At the HSE06 on r2SCAN geometries level, an In atom (bonded to 4 O at 1.99 to 2.17 Å) in amorphous 3:2:1 indium-gallium-zinc oxide (defect-free quenched configuration #2) (remark: such values missed their lab check, which had only other elements; a learned potential made the glass) shows a ¹¹⁵In C_Q of -365 MHz.
According to LAK on r2SCAN geometries, a Ga atom (bonded to 4 O; 3.93 Å from the defect) at an O vacancy holding one H (charge -1; as H on metal; the missing O was bonded to 3 In and 1 Zn; nearest metals In at 2.2 Å, In at 2.2 Å, Zn at 2.3 Å, In at 2.3 Å and Ga at 3.2 Å) in amorphous In-Ga-Zn oxide (In:Ga:Zn = 4:2:3) (remark: such values missed their lab check; a learned potential made the glass; it may ionize in a larger cell; metals trap two of the electrons, and in HSE06 such forms are almost never as stable as charge +1) has a NQCC C_Q for Ga-71 of 16.4 MHz.
At the PBE0-D3(BJ)/SMD//B3LYP-D4 level, the aqueous cleavage of the Si-Si bond of SiF2-Si on an edge of a ten-atom cage cut from silicon and capped with H, as on a (100) face (a cluster model of silicon) by F⁻ (3 further explicit waters, etchant at 1 mol/L, associative path) (remark: this method missed its lab check; the change with temperature is unreliable) shows a common logarithm of the transition-state theory (TST) rate per bond per second in 1 molar etchant at 80 °C of 3.5.
At the HSE06 (relaxed in HSE06) level, H interstitial in an amorphous Ga-Zn mixed oxide (Ga:Zn = 1:2 by moles of metal) (site-averaged value) (remark: a learned potential made the glass; not checked against measurements; leaves out levels buried in the valence band, so may be too shallow; some of its traps are shallow in r2SCAN, and may ionise in a larger cell) shows a filled Kohn-Sham defect level relative to the conduction band minimum (charge -1, as a hydroxyl beside two trapped electrons) of -1.21 eV.
According to ωB97M-V//r2SCAN+rVV10, the etch step (*Si)2(*SiH)Si(OH) + H2O(g) → (*Si)2Si(OH)2 + *SiH2 (H2O breaking the Si-Si dimer bond) on Si(100)-(2×1) with one OH and one H on each dimer, all OH on the same side of the dimer row (1.18 nm² surface cell) (remark: r2SCAN+rVV10 missed its lab check on barriers) has a forward activation barrier starting from the adsorbed reactant of 1.52 eV, an ETS relative to the separated reactants of 0.91 eV and a reverse barrier of 2.01 eV.
At the ωB97M-V//ωB97X-D3(BJ) level, the gas-phase dissociative electron attachment e⁻ + BMeCl2 → BMeCl + Cl⁻ (remark: not checked against measurements) shows a thermodynamic energy threshold E_thr at 0 K of 1.71 eV.
At the ωB97X-D3(BJ) level, the gas-phase ligand exchange SnCl2 + Zn(C2H5)2 → Sn(C2H5)Cl + Zn(C2H5)Cl shows a Sn–Cl interatomic distance for the bond that reacts in the first reactant of 2.35 Å, a first-reactant Mayer bond order for the Sn–Cl bond that undergoes reaction of 1.01, a first reactant's Hirshfeld charge on tin of 0.49 e, a separation between the Zn and C atoms of the second reactant's reacting bond of 1.96 Å, a Mayer bond index for the Zn-C bond that reacts in the second reactant of 0.97 and a Hirshfeld atomic charge q(Zn) in the second reactant of 0.48 e.
According to r2SCAN molecular dynamics, the nitrogen recoil atom in AlN [P6_3mc] (wurtzite phase, primary knock-on atom with 4 Al nearest neighbors, 192-atom simulation cell, T = 0 K, initial velocity along [-0.79 -0.21 1 -0.34], 40° from the vector to a nearest neighbor, aimed 1.2 Å wide of the Al atom 1.5 Å ahead, one 29.7 eV recoil event) has a potential energy relative to the perfect crystal at 2.78 fs of 3.72 eV, a potential energy relative to the perfect crystal at 3.91 fs of 6.95 eV, a potential energy relative to the perfect crystal at 5.09 fs of 9.78 eV, a potential energy relative to the perfect crystal at 7.7 fs of 10.72 eV, a potential energy relative to the perfect crystal at 11.41 fs of 11.28 eV and a potential energy relative to the perfect crystal at 17.85 fs of 18.22 eV.
According to scalar-relativistic LDA, the Cr + Pd system (two neutral atoms in free space) (energies in the center-of-mass system, collision at zero impact parameter, lowest state found) (remark: not checked against measurements) has a minimum interatomic separation R_min in a collision at 1000 eV of 0.599 Å and a minimum interatomic separation R_min in a collision at 3000 eV of 0.4179 Å.
According to optB88-vdW//rev-vdW-DF2, atomic N adlayer on Al-terminated Al3Ta(110) (surface cell area 1.4 nm²) (remark: not checked against measurements; the surface itself rearranges; at best metastable in rev-vdW-DF2; lies above a mixture of thinner and denser layers in rev-vdW-DF2; may be far too high, as forms that rebuild the surface were set aside) has a mean reaction energy per adsorbate for forming the adlayer from N2(g), at 8.6 nm⁻² of -1.00 eV and a mean reaction energy per adsorbate for forming the adlayer from N2(g), at 10.8 nm⁻² of -0.99 eV.
According to r2SCAN on r2SCAN+rVV10 geometries, a Hf atom (in C6H17HfN2O; bonded to O and 2 N, and to 2 O of the surface) of the adsorbed product of the step O-Hf(NEtMe)3* + H2O → O-Hf(NEtMe)2(OH)* + HNEtMe (earlier: Hf(NEtMe)4 binds at O-H and loses NEtMe as HNEtMe) on α-cristobalite SiO2(101) with 4.9 single silanols per nm² (coverage 0.61 per nm²) (remark: the product may have lower forms) has a Bader atomic charge q(Hf) in the electronic ground state of 2.47 e, a QTAIM charge of Hf in the presence of the core hole, including the hole's charge of 2.53 e and a gain in QTAIM electron population of the adsorbate due to the core hole (exaggerates the charge transfer) of 0.21.
According to HSE06 on r2SCAN geometries, an O atom (bonded to 1 In and 3 Zn; 2.45 Å from the defect) at interstitial H (charge -1; as H on metal; nearest metals Zn at 1.7 Å, Zn at 1.7 Å, Zn at 2.5 Å, Zn at 2.7 Å and Zn at 2.8 Å) in amorphous oxide of In and Zn in the atomic ratio 1:3 (remark: such values missed their lab check; a learned potential made the glass; usually not the lowest form at this charge; the sign means little, as η is near 1) has an oxygen-17 quadrupolar coupling C_Q of 2.87 MHz.